[Ni(C2H4N4)(H2O)5]²⁺(aq), octahedral, triplet, ligand bound by 1 ring N, protonated at ring N; ligand, in any protonation state: 3-amino-1,2,4-triazole by ωB97M-V/SMD//B3LYP-D4 with 12 explicit outer waters -> summed IAO partial charge of the outer waters 0.57 e
[As(C2O4)(OH)4]⁻ anion in water, octahedral, singlet, ligand bound by 2 carboxyl O; ligand, in any protonation state: oxalate by ωB97M-V/SMD//B3LYP-D4 with 12 explicit outer waters -> summed IAO partial charge of the outer waters -0.10 e
[RuF(OH)(H2O)4]²⁺(aq), octahedral, triplet by ωB97M-V/SMD//B3LYP-D4 with 12 explicit outer waters -> summed IAO partial charge of the outer waters 0.75 e
[Co(C2H2N3)(H2O)5]⁺ cation in water, octahedral, quartet, ligand bound by 1 ring N; ligand, in any protonation state: 1,2,3-triazole by ωB97M-V/SMD//B3LYP-D4 with 12 explicit outer waters -> summed IAO partial charge of the outer waters 0.25 e
MoO3(C2H3O2)2(H2O)²⁻ ion in water solution, octahedral, singlet, ligand bound by 2 carboxyl O; ligand, in any protonation state: acetate by ωB97M-V/SMD//B3LYP-D4 with 12 explicit outer waters -> summed IAO partial charge of the outer waters -0.53 e
[Si(C2O4)2(OH)(H2O)]⁻ anion in water, octahedral, singlet, ligand bound by 4 carboxyl O; ligand, in any protonation state: oxalate by ωB97M-V/SMD//B3LYP-D4 with 12 explicit outer waters -> summed IAO partial charge of the outer waters 0.06 e
[Ni(C2H5O7P2)(H2O)4]⁻ anion in water, octahedral, triplet, ligand bound by 2 phosphoryl O, protonated at alcohol O and phosphoryl O; ligand, in any protonation state: 1-hydroxyethane-1,1-diphosphonate by ωB97M-V/SMD//B3LYP-D4 with 12 explicit outer waters -> summed IAO partial charge of the outer waters -0.19 e
aqueous [WOCl2(OH)(H2O)2], octahedral, doublet by ωB97M-V/SMD//B3LYP-D4 with 12 explicit outer waters -> summed IAO partial charge of the outer waters 0.33 e